Relaxed structures from a DFT study of interstitial C at the prismatic ⟨a⟩ edge dislocation in Zr (P63/mmc)

They can include metastable forms and reference structures, such as a clean host or a free molecule. Learned potentials proposed many of the starting structures, and made any amorphous part.

The defect in the dipole's cell (CZr648), relaxed in PBEsol with the first 420 atoms held:
649
Lattice="42.8226 0 0 1.4974 33.2304 0 0 0 10.2462" pbc="T T T"
Zr 22.397 1.718 0.001
Zr 19.105 1.843 0.001
Zr 42.098 1.768 0.001
Zr 2.595 1.905 0.001
Zr 5.899 1.98 0.001
Zr 9.207 1.999 0
Zr 12.515 1.992 0
Zr 15.815 1.95 0.001
Zr 27.325 4.314 0.002
Zr 37.131 4.336 0.002
Zr 24.057 4.397 0.002
Zr 40.414 4.427 0.001
Zr 20.778 4.509 0.001
Zr 0.894 4.551 0.001
Zr 17.471 4.646 0.001
Zr 4.231 4.682 0.001
Zr 7.544 4.727 0
Zr 10.853 4.735 0
Zr 14.162 4.714 0.001
Zr 28.981 7.032 0.002
Zr 32.212 7.011 0.002
Zr 35.45 7.041 0.002
Zr 25.745 7.098 0.002
Zr 38.702 7.116 0.001
Zr 22.488 7.199 0.002
Zr 41.988 7.227 0.001
Zr 19.185 7.325 0.002
Zr 2.51 7.369 0
Zr 5.886 7.537 -0.001
Zr 15.815 7.493 0.002
Zr 9.193 7.571 0
Zr 12.492 7.559 0
Zr 27.467 9.833 0.002
Zr 30.615 9.784 0.002
Zr 33.768 9.786 0.002
Zr 36.917 9.84 0.002
Zr 24.33 9.92 0.002
Zr 40.05 9.937 0.001
Zr 21.213 10.041 0.002
Zr 43.151 10.082 0
Zr 18.153 10.219 0.001
Zr 3.355 10.304 0
Zr 6.324 10.525 0
Zr 15.158 10.459 0
Zr 9.267 10.57 -0.001
Zr 12.204 10.558 0.001
Zr 29.077 12.608 0.002
Zr 32.178 12.577 0.002
Zr 35.278 12.61 0.002
Zr 25.98 12.685 0.002
Zr 38.373 12.695 0.002
Zr 22.896 12.801 0.002
Zr 41.447 12.831 0.001
Zr 1.659 13.036 0
Zr 19.847 12.976 0.001
Zr 4.687 13.236 0
Zr 16.818 13.181 0.001
Zr 7.727 13.33 0
Zr 10.751 13.344 0
Zr 13.777 13.309 0.001
Zr 24.507 15.57 0.001
Zr 21.46 15.733 0.001
Zr 42.86 15.772 0.001
Zr 18.414 15.911 0.001
Zr 3.085 15.954 0
Zr 15.351 16.044 0
Zr 6.154 16.076 0
Zr 9.221 16.135 0
Zr 12.281 16.124 0
Zr 23.054 18.491 0.001
Zr 19.999 18.65 0.001
Zr 4.565 18.797 0
Zr 16.923 18.771 0
Zr 7.654 18.88 0
Zr 10.747 18.906 0
Zr 13.839 18.861 0
Zr 21.606 21.376 0
Zr 2.952 21.513 0.001
Zr 18.519 21.497 0
Zr 6.061 21.604 0
Zr 12.302 21.647 0
Zr 15.416 21.59 0
Zr 9.18 21.653 0
Zr 20.145 24.205 0
Zr 4.434 24.31 0.001
Zr 17.028 24.303 0
Zr 7.579 24.374 0
Zr 10.735 24.395 0
Zr 13.888 24.37 0
Zr 18.805 26.991 0
Zr 5.873 27.066 0.001
Zr 9.109 27.109 0
Zr 12.341 27.111 0
Zr 15.57 27.069 0
Zr 20.538 29.638 0
Zr 4.163 29.723 0.001
Zr 17.263 29.738 0
Zr 7.441 29.791 0
Zr 10.717 29.817 0
Zr 13.992 29.8 0
Zr 22.217 32.285 0.001
Zr 2.478 32.367 0.001
Zr 18.929 32.405 0.001
Zr 5.774 32.464 0.001
Zr 9.064 32.509 0
Zr 12.359 32.514 0
Zr 15.648 32.483 0.001
Zr 20.722 0.927 2.562
Zr 0.959 1.019 2.562
Zr 17.437 1.04 2.562
Zr 4.252 1.104 2.562
Zr 7.548 1.144 2.562
Zr 10.858 1.146 2.562
Zr 14.158 1.115 2.562
Zr 25.674 3.481 2.563
Zr 38.778 3.525 2.563
Zr 22.4 3.577 2.563
Zr 42.074 3.641 2.563
Zr 19.111 3.702 2.562
Zr 2.565 3.772 2.562
Zr 5.868 3.815 2.562
Zr 9.192 3.811 2.562
Zr 12.52 3.81 2.562
Zr 15.829 3.793 2.562
Zr 30.59 6.118 2.563
Zr 33.822 6.127 2.563
Zr 24.126 6.227 2.563
Zr 27.36 6.154 2.563
Zr 37.06 6.177 2.563
Zr 20.871 6.325 2.563
Zr 40.314 6.259 2.563
Zr 0.78 6.364 2.562
Zr 4.149 6.444 2.561
Zr 7.514 6.436 2.561
Zr 10.855 6.436 2.562
Zr 14.204 6.439 2.563
Zr 17.565 6.43 2.563
Zr 32.183 8.837 2.564
Zr 25.886 8.916 2.563
Zr 29.029 8.854 2.564
Zr 35.339 8.866 2.564
Zr 38.481 8.937 2.563
Zr 22.765 9.011 2.563
Zr 41.598 9.038 2.562
Zr 19.672 9.122 2.563
Zr 1.852 9.156 2.561
Zr 7.788 9.242 2.561
Zr 10.742 9.245 2.56
Zr 13.693 9.245 2.559
Zr 4.849 9.253 2.56
Zr 16.643 9.253 2.563
Zr 27.494 11.63 2.563
Zr 30.61 11.58 2.564
Zr 33.733 11.583 2.563
Zr 36.851 11.641 2.563
Zr 24.39 11.719 2.563
Zr 39.957 11.738 2.563
Zr 21.299 11.835 2.563
Zr 43.042 11.869 2.562
Zr 3.256 12.031 2.561
Zr 18.245 11.991 2.562
Zr 6.252 12.135 2.561
Zr 9.245 12.12 2.561
Zr 12.247 12.128 2.562
Zr 15.234 12.129 2.562
Zr 25.983 14.445 2.563
Zr 22.905 14.56 2.562
Zr 41.419 14.58 2.563
Zr 19.847 14.716 2.562
Zr 1.649 14.751 2.562
Zr 4.686 14.91 2.562
Zr 16.806 14.877 2.562
Zr 7.721 14.977 2.562
Zr 10.741 14.984 2.562
Zr 13.764 14.97 2.562
Zr 21.44 17.472 2.562
Zr 18.396 17.64 2.562
Zr 3.083 17.668 2.562
Zr 6.146 17.778 2.561
Zr 9.209 17.829 2.561
Zr 12.265 17.821 2.561
Zr 15.333 17.754 2.562
Zr 20.008 20.408 2.561
Zr 16.929 20.532 2.562
Zr 4.534 20.555 2.562
Zr 7.631 20.631 2.562
Zr 13.832 20.615 2.561
Zr 10.731 20.654 2.562
Zr 18.584 23.295 2.561
Zr 6 23.404 2.562
Zr 12.303 23.443 2.561
Zr 15.45 23.387 2.561
Zr 9.15 23.45 2.561
Zr 20.449 26.014 2.561
Zr 4.234 26.131 2.562
Zr 17.187 26.119 2.561
Zr 7.483 26.199 2.562
Zr 10.718 26.221 2.562
Zr 13.95 26.192 2.561
Zr 18.88 28.819 2.561
Zr 5.808 28.908 2.562
Zr 15.611 28.906 2.561
Zr 9.079 28.956 2.562
Zr 12.346 28.957 2.561
Zr 20.542 31.496 2.562
Zr 4.143 31.59 2.562
Zr 17.265 31.596 2.562
Zr 7.425 31.656 2.562
Zr 10.708 31.683 2.562
Zr 13.991 31.662 2.562
Zr 22.397 1.718 5.124
Zr 19.105 1.843 5.124
Zr 42.098 1.768 5.124
Zr 2.595 1.905 5.124
Zr 5.899 1.98 5.124
Zr 9.207 1.999 5.123
Zr 12.515 1.992 5.123
Zr 15.815 1.95 5.124
Zr 27.325 4.314 5.125
Zr 37.131 4.336 5.125
Zr 24.057 4.397 5.125
Zr 40.414 4.427 5.124
Zr 20.778 4.509 5.124
Zr 0.894 4.551 5.124
Zr 17.471 4.646 5.124
Zr 4.231 4.682 5.124
Zr 7.544 4.728 5.123
Zr 10.853 4.735 5.123
Zr 14.162 4.714 5.124
Zr 28.981 7.032 5.125
Zr 32.212 7.011 5.125
Zr 35.45 7.041 5.125
Zr 25.745 7.098 5.125
Zr 38.702 7.116 5.125
Zr 22.489 7.199 5.125
Zr 41.988 7.227 5.124
Zr 19.185 7.325 5.125
Zr 2.51 7.369 5.123
Zr 5.886 7.537 5.122
Zr 15.815 7.493 5.125
Zr 9.193 7.571 5.123
Zr 12.492 7.559 5.123
Zr 27.467 9.833 5.125
Zr 30.615 9.784 5.125
Zr 33.768 9.786 5.125
Zr 36.917 9.84 5.125
Zr 24.33 9.92 5.125
Zr 40.05 9.937 5.124
Zr 21.213 10.041 5.125
Zr 43.151 10.082 5.123
Zr 18.153 10.219 5.124
Zr 3.355 10.304 5.123
Zr 6.324 10.525 5.123
Zr 15.158 10.459 5.123
Zr 9.267 10.57 5.123
Zr 12.204 10.558 5.124
Zr 29.077 12.608 5.125
Zr 32.178 12.577 5.125
Zr 35.278 12.609 5.125
Zr 25.98 12.685 5.125
Zr 38.373 12.694 5.125
Zr 22.896 12.801 5.125
Zr 41.447 12.831 5.124
Zr 1.659 13.036 5.123
Zr 19.847 12.975 5.125
Zr 4.687 13.236 5.123
Zr 16.818 13.181 5.124
Zr 7.727 13.33 5.123
Zr 10.75 13.344 5.123
Zr 13.776 13.309 5.124
Zr 24.507 15.57 5.124
Zr 21.46 15.733 5.124
Zr 42.86 15.772 5.124
Zr 18.414 15.911 5.124
Zr 3.085 15.954 5.123
Zr 15.351 16.044 5.124
Zr 6.154 16.076 5.123
Zr 9.221 16.135 5.123
Zr 12.281 16.124 5.123
Zr 23.054 18.491 5.124
Zr 19.999 18.65 5.124
Zr 4.565 18.797 5.123
Zr 16.923 18.771 5.124
Zr 7.654 18.88 5.123
Zr 10.747 18.906 5.123
Zr 13.839 18.861 5.123
Zr 21.606 21.376 5.123
Zr 2.952 21.513 5.124
Zr 18.519 21.497 5.123
Zr 6.061 21.604 5.123
Zr 12.302 21.647 5.123
Zr 15.416 21.59 5.123
Zr 9.18 21.653 5.123
Zr 20.145 24.205 5.123
Zr 4.434 24.31 5.124
Zr 17.028 24.303 5.123
Zr 7.579 24.374 5.123
Zr 10.735 24.395 5.123
Zr 13.888 24.37 5.123
Zr 18.805 26.991 5.123
Zr 5.873 27.066 5.124
Zr 9.109 27.109 5.123
Zr 12.341 27.111 5.123
Zr 15.57 27.069 5.123
Zr 20.538 29.638 5.123
Zr 4.163 29.723 5.124
Zr 17.263 29.738 5.123
Zr 7.441 29.791 5.123
Zr 10.717 29.817 5.123
Zr 13.992 29.8 5.123
Zr 22.217 32.285 5.124
Zr 2.478 32.367 5.124
Zr 18.929 32.405 5.124
Zr 5.774 32.464 5.124
Zr 9.064 32.509 5.124
Zr 12.359 32.514 5.123
Zr 15.648 32.483 5.124
Zr 20.722 0.927 7.685
Zr 0.959 1.019 7.685
Zr 17.437 1.04 7.685
Zr 4.252 1.104 7.685
Zr 7.547 1.144 7.685
Zr 10.857 1.146 7.685
Zr 14.158 1.115 7.685
Zr 25.674 3.481 7.686
Zr 38.778 3.526 7.686
Zr 22.4 3.577 7.686
Zr 42.074 3.641 7.686
Zr 19.111 3.702 7.685
Zr 2.565 3.772 7.686
Zr 5.868 3.815 7.685
Zr 9.192 3.811 7.685
Zr 12.52 3.81 7.685
Zr 15.829 3.793 7.685
Zr 30.59 6.118 7.686
Zr 33.822 6.127 7.686
Zr 24.126 6.227 7.686
Zr 27.36 6.154 7.686
Zr 37.06 6.177 7.686
Zr 20.871 6.325 7.686
Zr 40.314 6.259 7.686
Zr 0.78 6.364 7.685
Zr 4.149 6.444 7.684
Zr 7.513 6.436 7.684
Zr 10.855 6.436 7.685
Zr 14.203 6.439 7.686
Zr 17.565 6.43 7.686
Zr 32.183 8.837 7.687
Zr 25.886 8.916 7.686
Zr 29.029 8.854 7.687
Zr 35.339 8.866 7.687
Zr 38.481 8.937 7.686
Zr 22.765 9.011 7.686
Zr 41.598 9.038 7.685
Zr 19.672 9.122 7.686
Zr 1.852 9.156 7.684
Zr 7.788 9.242 7.684
Zr 10.742 9.245 7.683
Zr 13.693 9.245 7.682
Zr 4.849 9.253 7.683
Zr 16.643 9.253 7.686
Zr 27.495 11.63 7.686
Zr 30.61 11.58 7.687
Zr 33.733 11.583 7.687
Zr 36.851 11.641 7.686
Zr 24.39 11.719 7.686
Zr 39.957 11.738 7.686
Zr 21.299 11.835 7.686
Zr 43.042 11.869 7.685
Zr 3.256 12.031 7.684
Zr 18.245 11.991 7.685
Zr 6.252 12.135 7.684
Zr 9.245 12.12 7.684
Zr 12.247 12.129 7.685
Zr 15.234 12.129 7.685
Zr 25.983 14.445 7.686
Zr 22.905 14.56 7.686
Zr 41.419 14.58 7.686
Zr 19.847 14.716 7.685
Zr 1.649 14.751 7.685
Zr 4.686 14.91 7.685
Zr 16.806 14.877 7.685
Zr 7.721 14.977 7.685
Zr 10.741 14.984 7.685
Zr 13.764 14.969 7.685
Zr 21.44 17.472 7.685
Zr 18.396 17.64 7.685
Zr 3.083 17.668 7.685
Zr 6.146 17.778 7.684
Zr 9.209 17.829 7.684
Zr 12.265 17.821 7.684
Zr 15.333 17.754 7.685
Zr 20.008 20.408 7.684
Zr 16.929 20.532 7.684
Zr 4.534 20.555 7.685
Zr 7.631 20.631 7.685
Zr 13.832 20.615 7.684
Zr 10.731 20.654 7.685
Zr 18.584 23.295 7.684
Zr 6 23.404 7.685
Zr 12.303 23.443 7.684
Zr 15.45 23.387 7.684
Zr 9.15 23.45 7.684
Zr 20.449 26.014 7.684
Zr 4.234 26.131 7.685
Zr 17.187 26.119 7.684
Zr 7.483 26.199 7.685
Zr 10.719 26.221 7.684
Zr 13.95 26.192 7.684
Zr 18.88 28.819 7.685
Zr 5.808 28.908 7.685
Zr 15.611 28.906 7.684
Zr 9.079 28.956 7.684
Zr 12.346 28.957 7.685
Zr 20.542 31.496 7.685
Zr 4.143 31.59 7.685
Zr 17.265 31.596 7.685
Zr 7.425 31.656 7.685
Zr 10.708 31.683 7.685
Zr 13.991 31.662 7.685
Zr 25.667 1.626 0.001
Zr 28.942 1.568 0.001
Zr 32.23 1.557 0.001
Zr 35.516 1.59 0.001
Zr 38.798 1.659 0.001
Zr 30.589 4.274 0.002
Zr 33.858 4.283 0.002
Zr 30.636 15.4 0.002
Zr 33.694 15.394 0.001
Zr 27.57 15.466 0.001
Zr 36.759 15.461 0.002
Zr 39.819 15.585 0.002
Zr 32.159 18.232 0
Zr 35.18 18.241 0.001
Zr 26.096 18.34 0
Zr 29.139 18.253 0
Zr 38.218 18.332 0.001
Zr 41.251 18.512 0.001
Zr 1.485 18.68 0.001
Zr 27.668 21.097 0
Zr 33.658 21.105 0.003
Zr 24.655 21.221 0
Zr 39.638 21.231 0.002
Zr 42.687 21.392 0.001
Zr 29.212 23.981 0.004
Zr 38.047 23.977 0.003
Zr 23.237 24.094 -0.001
Zr 41.05 24.098 0.001
Zr 1.313 24.215 0.001
Zr 25.369 26.793 -0.001
Zr 32.101 26.799 0
Zr 35.387 26.8 0.002
Zr 38.772 26.79 0.001
Zr 22.06 26.892 0
Zr 42.163 26.89 0.001
Zr 2.624 26.99 0.001
Zr 27.115 29.427 0
Zr 30.419 29.42 0
Zr 33.747 29.429 0
Zr 37.063 29.417 0
Zr 23.827 29.513 0
Zr 40.359 29.467 0
Zr 43.687 29.614 0.001
Zr 28.775 32.114 0.001
Zr 32.078 32.094 0.001
Zr 35.392 32.103 0.001
Zr 38.685 32.142 0.001
Zr 25.5 32.176 0.001
Zr 41.978 32.228 0.001
Zr 33.637 22.589 2.541
Zr 30.699 22.655 2.545
Zr 36.59 22.694 2.531
Zr 40.443 25.896 2.548
Zr 32.08 28.516 2.547
Zr 27.287 0.748 2.56
Zr 30.581 0.729 2.561
Zr 33.88 0.739 2.561
Zr 24.01 0.812 2.561
Zr 37.167 0.785 2.561
Zr 40.463 0.884 2.562
Zr 28.944 3.432 2.562
Zr 32.221 3.422 2.562
Zr 35.498 3.455 2.562
Zr 32.159 14.322 2.564
Zr 29.066 14.357 2.562
Zr 35.255 14.359 2.564
Zr 38.344 14.447 2.563
Zr 30.618 17.091 2.562
Zr 33.685 17.091 2.56
Zr 27.551 17.172 2.562
Zr 36.76 17.16 2.562
Zr 24.488 17.299 2.561
Zr 39.827 17.295 2.562
Zr 42.868 17.493 2.561
Zr 29.122 19.909 2.555
Zr 32.147 19.857 2.558
Zr 35.183 19.877 2.561
Zr 26.084 20.032 2.56
Zr 38.23 20.007 2.558
Zr 23.055 20.229 2.561
Zr 41.249 20.232 2.561
Zr 1.46 20.429 2.562
Zr 27.742 22.758 2.563
Zr 24.751 22.988 2.561
Zr 39.553 22.974 2.566
Zr 21.698 23.167 2.561
Zr 42.584 23.183 2.564
Zr 2.866 23.315 2.562
Zr 27.117 25.727 2.55
Zr 30.423 25.666 2.561
Zr 37.051 25.694 2.562
Zr 23.75 25.889 2.559
Zr 43.778 26.029 2.562
Zr 28.787 28.512 2.565
Zr 35.395 28.519 2.552
Zr 25.473 28.571 2.56
Zr 38.697 28.557 2.567
Zr 22.162 28.705 2.56
Zr 42.045 28.708 2.561
Zr 2.525 28.825 2.561
Zr 27.127 31.273 2.561
Zr 30.424 31.251 2.555
Zr 33.735 31.256 2.558
Zr 37.04 31.266 2.555
Zr 40.341 31.345 2.56
Zr 23.837 31.371 2.562
Zr 43.667 31.486 2.562
Zr 33.727 25.632 2.778
Zr 25.664 1.633 5.124
Zr 28.94 1.576 5.124
Zr 32.232 1.561 5.124
Zr 35.519 1.597 5.124
Zr 38.802 1.665 5.124
Zr 30.589 4.274 5.125
Zr 33.858 4.284 5.125
Zr 30.632 15.394 5.125
Zr 33.694 15.391 5.125
Zr 27.568 15.461 5.124
Zr 36.763 15.453 5.125
Zr 39.822 15.578 5.125
Zr 29.127 18.248 5.123
Zr 32.152 18.212 5.123
Zr 35.187 18.223 5.124
Zr 26.089 18.336 5.123
Zr 38.231 18.324 5.124
Zr 41.26 18.507 5.124
Zr 1.488 18.678 5.124
Zr 33.649 21.02 5.126
Zr 36.678 21.043 5.122
Zr 27.653 21.088 5.123
Zr 30.633 21.053 5.121
Zr 24.65 21.222 5.123
Zr 39.661 21.22 5.125
Zr 42.693 21.39 5.124
Zr 35.16 23.844 5.119
Zr 32.142 23.921 5.12
Zr 26.255 23.976 5.123
Zr 29.197 23.959 5.128
Zr 38.059 23.955 5.127
Zr 23.232 24.096 5.123
Zr 41.06 24.113 5.125
Zr 1.32 24.217 5.124
C 33.715 25.529 5.125
Zr 25.353 26.797 5.122
Zr 28.667 26.798 5.122
Zr 38.86 26.789 5.124
Zr 22.056 26.893 5.123
Zr 31.978 26.892 5.124
Zr 35.49 26.853 5.125
Zr 42.169 26.891 5.124
Zr 2.627 26.992 5.124
Zr 27.088 29.446 5.123
Zr 23.818 29.516 5.123
Zr 30.375 29.493 5.123
Zr 33.748 29.481 5.123
Zr 37.105 29.478 5.123
Zr 40.385 29.489 5.123
Zr 43.694 29.615 5.124
Zr 28.765 32.136 5.124
Zr 32.077 32.109 5.124
Zr 35.398 32.115 5.124
Zr 25.493 32.186 5.124
Zr 38.694 32.159 5.124
Zr 41.984 32.237 5.124
Zr 33.727 25.631 7.47
Zr 27.287 0.748 7.688
Zr 30.581 0.729 7.687
Zr 33.88 0.739 7.687
Zr 24.01 0.812 7.686
Zr 37.167 0.785 7.687
Zr 40.464 0.884 7.686
Zr 28.944 3.432 7.687
Zr 32.221 3.422 7.686
Zr 35.498 3.455 7.687
Zr 32.159 14.321 7.686
Zr 29.066 14.357 7.687
Zr 35.255 14.358 7.686
Zr 38.344 14.447 7.688
Zr 30.618 17.091 7.686
Zr 33.685 17.09 7.687
Zr 27.551 17.173 7.685
Zr 36.76 17.159 7.686
Zr 24.488 17.299 7.687
Zr 39.827 17.295 7.685
Zr 42.868 17.493 7.687
Zr 29.122 19.908 7.69
Zr 32.147 19.857 7.689
Zr 35.184 19.877 7.688
Zr 26.083 20.032 7.685
Zr 38.23 20.006 7.69
Zr 23.055 20.228 7.685
Zr 41.249 20.232 7.688
Zr 1.46 20.429 7.686
Zr 33.635 22.588 7.713
Zr 30.699 22.655 7.694
Zr 36.59 22.694 7.71
Zr 27.742 22.758 7.684
Zr 24.751 22.988 7.684
Zr 39.554 22.973 7.683
Zr 21.698 23.167 7.684
Zr 42.584 23.183 7.684
Zr 2.866 23.315 7.686
Zr 27.117 25.727 7.692
Zr 30.423 25.666 7.688
Zr 37.051 25.695 7.69
Zr 23.75 25.889 7.685
Zr 40.442 25.896 7.7
Zr 43.778 26.029 7.686
Zr 28.787 28.512 7.68
Zr 32.08 28.517 7.7
Zr 35.394 28.519 7.696
Zr 25.473 28.571 7.686
Zr 38.697 28.557 7.679
Zr 22.162 28.705 7.685
Zr 42.045 28.708 7.686
Zr 2.526 28.825 7.686
Zr 27.128 31.272 7.686
Zr 30.424 31.251 7.692
Zr 33.735 31.255 7.69
Zr 37.04 31.266 7.691
Zr 40.341 31.345 7.687
Zr 23.837 31.371 7.685
Zr 43.667 31.486 7.685
Zr 30.664 21.101 10.244
Zr 36.637 21.084 10.245
Zr 26.262 23.966 10.245
Zr 32.168 24.001 10.244
Zr 35.108 24.006 10.241
Zr 28.741 26.79 10.244
